When Rh on Ti's site in Ti2AlN [P63/mmc] is calculated with optB86b-vdW on r²SCAN geometries (remark: not checked against measurements), the dissolution energy of Rh with elemental bulk Rh and Ti as reference states is 2.03 eV. When the point defect Pd_{N} in trigonal V2N [P-31m] (most stable of the symmetry-inequivalent sites) is calculated with optB86b-vdW on r²SCAN geometries (remark: not checked against measurements), the defect formation energy of dissolved Pd, chemical potentials set by bulk Pd and N2 is 6.97 eV. When the point defect Fe_{B} in hexagonal ZrB2 [P6/mmm] is calculated with r2SCAN (remark: not checked against measurements; may not be converged with the cell's size), the dissolution energy of Fe with elemental bulk Fe and B as reference states is 4.28 eV. When the point defect Y_{Si} in tetragonal MoSi2 [I4/mmm] is calculated with PBEsol on r²SCAN geometries (remark: not checked against measurements; may not be converged with the cell's size), the dissolution energy of Y with elemental bulk Y and Si as reference states is 3.19 eV. When the point defect C_{i} in hexagonal TaB2 [P6/mmm] (ground-state site, C source: CH4, by-product: H2) is calculated with RPBE on rescaled r²SCAN geometries (remark: not checked against measurements; the real crystal is probably full of vacancies, unlike this ideal one), the solution energy without ZPE correction is 6.75 eV and the solution energy E_sol with r²SCAN ZPE is 6.25 eV. When an Ru atom dissolved interstitially in amorphous GeO2 (q = -1 e, Fermi level in mid-gap, arithmetic mean over the global-minimum sites of the cells) is calculated with r²SCAN+rVV10 on r²SCAN geometries (remark: not checked against measurements; a learned potential made the glass), the solution energy referenced to bulk Ru is 3.75 eV and the formation energy with μ_Ru set to the energy of an isolated Ru atom is -2.92 eV. We ran RPBE on r²SCAN geometries on vanadium at the aluminum position in tetragonal AlTiN2 [I41/amd] (ordered alloy) (remark: not checked against measurements) and found that its dissolution energy of V with elemental bulk V and Al as reference states is -0.50 eV. We ran r²SCAN+rVV10 on rescaled r²SCAN geometries on B trapped at a vacancy of N in hexagonal TaN [P-62m] (B neighboring 5 Ta, incl. N vacancy formation, μ_B from B2H6 with H2 as product, μ_N from pure N) (remark: not checked against measurements) and found that its solution energy without ZPE correction is 2.58 eV and its solution energy E_sol with r²SCAN ZPE is 2.27 eV.